Calculated properties

DFT (LDA) run on AlSeO4F in P-1, neutral interstitial O (O(i)), 28-atom supercell finished: calculated largest spacing between adjacent energy levels near the Fermi level = 2.623 eV, calculated HOMO-LUMO energy gap ΔEHL = 2.623 eV
DFT-r2SCAN run on Ga3Al3N4P2 in P-4m2, Se substituting for P, 1 in 8 (remark: doubtful) finished: calculated largest spacing between adjacent energy levels near the Fermi level = 0.613 eV